revTPSS run on CoCu (P6_3/mmc), +1.5% (0001) biaxial strain finished: net magnetic moment μ = 0.8 μB/atom
rSCAN run on Mn3NiN (P-4m2) finished: net magnetic moment μ = 0.0 μB/atom
PBE run on MnGa2Al (Fm-3m), at the lattice parameters of MnPt2Al finished: net magnetic moment μ = 0.9 μB/atom
PBE run on V7Cu3B2C6 (P6/mmm) finished: net magnetic moment μ = 0.0 μB/atom
PBE+U run on NiO (Fm-3m) (remark: not the ground state) finished: net magnetic moment μ = 1.0 μB/atom
PBE run on YMo2Co10 (Immm) finished: net magnetic moment μ = 1.0 μB/atom; vs observed: YMo2Co10 (ThMn12 type, I4/mmm): saturation moment per atom = 1 μB (average per 3d transition metal atom)
r2SCAN+rVV10 run on Rh2CoPtAl4 (P4/mmm) finished: net magnetic moment μ = 0.1 μB/atom
PBE run on RuCo (Cmmm) finished: net magnetic moment μ = 1.2 μB/atom
PBEsol run on Ti3MoRuCo (P4mm), +1% biaxial strain in the (001) plane finished: net magnetic moment μ = 0.0 μB/atom
PBE+U run on MnGaS2I (P2/m), on the lattice of MnGaSe2I finished: net magnetic moment μ = 0.0 μB/atom
LDA (VWN) run on Ru2Co2Cu3Al7 (P4mm), under 12 GPa finished: net magnetic moment μ = 0.0 μB/atom
r2SCAN run on V4FeS8 (F-43m) finished: net magnetic moment μ = 0.8 μB/atom
PBE run on Hf4MnSb (P4/mcc) finished: net magnetic moment μ = 0.0 μB/atom
r2SCAN run on Ca2Mg2MnO5 (R-3m) finished: net magnetic moment μ = 0.0 μB/atom
PBEsol run on KCo2Hg9 (P6/mmm) (remark: doubtful: it relaxed to a cell whose proportions differ from the given one's by over 8%) finished: net magnetic moment μ = 0.2 μB/atom
PBEsol run on Mn3SeTe2 (P-3m1) finished: net magnetic moment μ = 2.1 μB/atom